GGA-PBEsol run on zinc-blende GaSb, at 1 gigapascals finished: bulk modulus = 56 GPa; vs measured: GaSb (cubic, F-43m) at ambient pressure: bulk modulus 56.35 GPa (298 K)
r²SCAN run on KSe3Br in R3m (remark: doubtful) finished: formation energy per atom = -0.5 eV/atom
EAM (force field) run on Ta2Ag in P-3m1, on the lattice of Mo2Ag finished: lowest q = 0 optical phonon frequency ν_opt (minus sign if imaginary) = 80.09 cm-1
GGA-PBE run on In3NP2 in Imm2 (remark: doubtful: it includes the strain energy of another functional's geometry) finished: formation energy per atom = 0.0 eV/atom
spline MEAM (force field) run on body-centered cubic Mo, ε_biax = +0.8% in the (001) plane finished: energy difference ΔE with respect to the unstrained lattice = 2.963 meV per atom, average in-plane stress (σxx + σyy)/2 (tensile > 0) = 3.716 GPa
GGA-PBE run on MgHg2Te3 in I-4m2 finished: elastic stiffness coefficient c33 = 42.92 GPa, elastic stiffness coefficient c44 = 17.47 GPa, polycrystalline Poisson's ratio ν (Hill average) = 0.334, longitudinal wave velocity of the polycrystalline aggregate = 2.868 km/s, transverse sound velocity vt of the polycrystalline aggregate = 1.431 km/s, Debye temperature ΘD from the average sound velocity = 144.8 K
GGA-PBEsol run on Cd4SeTe3 in P-4m2 finished: G_VRH = 14.45 GPa, VRH Young's modulus = 39.08 GPa, elastic stiffness coefficient c11 = 68.33 GPa, elastic stiffness coefficient c12 = 26.72 GPa, elastic stiffness coefficient c13 = 38.18 GPa
GGA-PBEsol run on cubic NiP2 in Pa-3 (remark: doubtful: differences from other cells or methods may come from unequal k-meshes, smearings or other settings; without LO-TO splitting) finished: highest phonon wavenumber at q = 0 (without LO–TO splitting) = 475 cm-1